lithium bismuthide (space group P6<sub>3</sub>/mmc, hexagonal), (0001) facet, 16.9-Å-thick slab
functional: DFT-PBE
IP: 2.97 eV
experiment: Li3Bi (Fm-3m): ionisation energy 3.6 eV (photoemissive threshold)

Ge<sub>2</sub>SiH, 2D slab, Br substitution at the outermost H sites
functional: DFT-r2SCAN
IP: 5.62 eV

CaGa<sub>2</sub>As<sub>2</sub> (space group R-3m, rhombohedral), (11-20) facet, 8.1-Å-thick slab
functional: rev-vdW-DF2
IP: 3.89 eV

ordered In<sub>0.5</sub>Ga<sub>0.5</sub>Se (space group R3m, rhombohedral), 2D slab, 3 monolayers
functional: PBE+D3(BJ)
remark: doubtful
IP: 5.66 eV